With RPBE//rev-vdW-DF2, we obtain for the reaction AlH3(N(CH3)3)* → AlH2(N(CH3)3)* + H* on Ru(0001) precovered with 13.8 Al per nm² (periodic surface cell of 1.02 square nanometres) (remark: an adsorbed state may be short-lived; the surface itself rearranges; no saddle, as the path falls straight to the products; further bonds break past the saddle) a barrier along the proposed path, relative to the adsorbed reactant of 0.09 eV.

With rev-vdW-DF2, we obtain for decomposition of adsorbed Mo(PF2)(PF3) to adsorbed Mo(PF2) and adsorbed PF3 on the Mo(110) surface (remark: this method missed its lab check; no saddle was found on the path) a barrier along the proposed path, relative to the adsorbed reactant of 0.47 eV.

Calculations on transfer of the cyclic CCHCHCHCH ligand from adsorbed Rh(cyclo[CCHCHCHCH])(CH2CHCHCH2) to the Rh(211) surface, giving Rh(CH2CHCHCH2)* and cyclo[CCHCHCHCH]* with RPBE//rev-vdW-DF2 (remark: no saddle, and the path may rise further) yield a barrier along the proposed path, relative to the adsorbed reactant of 0.48 eV.

With RPBE//rev-vdW-DF2, we obtain for the reaction MoO2I* → MoOI* + O* on Si-terminated hexagonal MoSi2(10-11) (remark: no saddle, as the path falls straight to the products) a barrier along the proposed path, relative to the adsorbed reactant of 0.97 eV.

With optB88-vdW//rev-vdW-DF2, we obtain for the fragmentation of adsorbed W(CH3)2 into W(CH3) and CH3 adspecies on Si-terminated t-WSi2(112) (remark: the same calculation in rev-vdW-DF2 missed its lab check; no saddle, as the path falls straight to the products; the top lies below the separated reactants or products) a barrier along the proposed path, relative to the adsorbed reactant of -0.14 eV.

Calculations on the formation of SiHBr* and an adsorbed bromine atom from SiHBr2* on silicon-terminated C49-type TiSi2(021) (Miller indices for a < c < b) with RPBE//rev-vdW-DF2 (remark: the surface itself rearranges; no saddle, as the path falls straight to the products) yield a barrier along the proposed path, relative to the adsorbed reactant of 0.58 eV.

With r²SCAN+rVV10//rev-vdW-DF2, we obtain for the reaction AlClI2* → AlI2* + Cl* on Al-terminated Al3Ta(110) (remark: the same calculation in rev-vdW-DF2 missed its lab check; no saddle was found on the path; the top lies below the separated reactants or products) a barrier along the proposed path, relative to the adsorbed reactant of 0.38 eV and an E_max of the proposed path vs. gas-phase reactant of -2.30 eV.

With optB88-vdW//rev-vdW-DF2, we obtain for the dissociation step H2(a) → 2 H(a) over Ir(111) with an acac surface density of 3.1 nm⁻² (1.61 nm² cell, acac: acetylacetonate) (remark: the same calculation in rev-vdW-DF2 missed its lab check on clean surfaces' barriers; an adsorbed state may be short-lived; only a state on top of the layer, and a chemisorbed one may have been missed; it may split as it lands; the layer has a lower arrangement that the search missed; the search may have missed a lower arrangement of the layer; no saddle, as the path falls straight to the products) a barrier along the proposed path, relative to the adsorbed reactant of 0.03 eV.

Calculations on surface decomposition of AlI3* to AlI2* + I* on the Al termination of θ-CuAl2(001) with rev-vdW-DF2 (remark: this method missed its lab check; an earlier saddle may be higher; no saddle was found on the path) yield a barrier along the proposed path, relative to the adsorbed reactant of 0.10 eV and an E_max of the proposed path vs. gas-phase reactant of -2.08 eV.

With r²SCAN+rVV10//rev-vdW-DF2, we obtain for SiF2(ads) → SiF(ads) + F(ads) on NiSi(111) with mixed Ni/Si termination (remark: the same calculation in rev-vdW-DF2 missed its lab check; the surface itself rearranges; no saddle, as the path falls straight to the products) a barrier along the proposed path, relative to the adsorbed reactant of 0.26 eV and an E_max of the proposed path vs. gas-phase reactant of -2.30 eV.